| Crystal | Case | Theory | Remark | Result |
|---|---|---|---|---|
| amorphous InGaZnO4 with 6.9 OH per nm² | band of the Si-H stretch of SiH2 bonded to N and O (the higher in wavenumber of 2 such; one mode per cell) at the reacting site before the step O-SiH2(NEt2)* + H2O → O-SiH2(OH)* + HNEt2 (earlier: SiH2(NEt2)2 binds at O-H and loses NEt2 as HNEt2), 1.2 nm² cell | r2SCAN+rVV10 | not checked against measurements; one small patch, and a learned potential made the glass | absolute IR intensity A per cell (E-field perpendicular to the surface) 0.9 km/mol |
| OH-terminated α-cristobalite SiO<sub>2</sub>(101) with 4.9 single Si-OH groups per nm² | band of the Hf-O stretch of O bonded to Ge and Hf (mixed with the Ge-O stretch of O bonded to Ge and Hf; one mode per cell) at the reacting site after the step Ge-O-H* + HfCl4 → Ge-O-HfCl3* + HCl (earlier: GeCl4 binds at O-H and loses Cl as HCl, then H2O replaces the grafted group's Cl with OH, releasing HCl (three times)), slab model with a cell area of 1.6 nm² | PBEsol | not checked against measurements; the product may have lower forms; rough, from few k-points | sum of the two in-plane components of the infrared intensity per cell 120 km/mol |
| clean, 2×1-reconstructed (001) face of silicon | band of the rock of SiH3 bonded to Si (2 modes per cell) at the reacting site after the step Si2H6(g) → Si2H5* + H* (at neighbouring atoms of two dimers in one row (bare Si and bare Ge)), slab model with a cell area of 2.4 nm² | PBEsol | not checked against measurements; the product may have lower forms | absolute IR intensity A per cell (E-field perpendicular to the surface) 3.3 km/mol |
| (0001)-oriented β-Si<sub>3</sub>N<sub>4</sub> with 6.0 NH<sub>2</sub> and 6.0 NH surface species per nm² | band of the less bonded N-H stretch of hydrogen-bonded NH2 bonded to Hf and Si (one mode per cell) at the reacting site after the step N-H* + HfI4 → N-HfI3* + HI, slab model with a cell area of 1.5 nm² | rev-vdW-DF2 | not checked against measurements; the product may have lower forms | absolute IR intensity A per cell (E-field perpendicular to the surface) 9.1 km/mol |